Simulation summary

Calculations on a surface O atom (bonded to 3 Hf, and to Co of the adsorbate; 1.3 Å below the adsorbate-free surface's top heavy atom) beside the adsorbed product of the step O-H* + CoCp2 → O-Co(C5H5)* + CpH on hydroxylated monoclinic HfO2(-111), with 2.3 terminal OH and 2.3 bridging OH per nm² (coverage 0.76 per nm²) with r²SCAN+rVV10 (remark: the product may have lower forms) yield a shortest O-Hf bond distance of 2.16 Å, an O-Hf bond length (max) of 2.27 Å and an O–Co bond length to the adsorbate of 1.93 Å.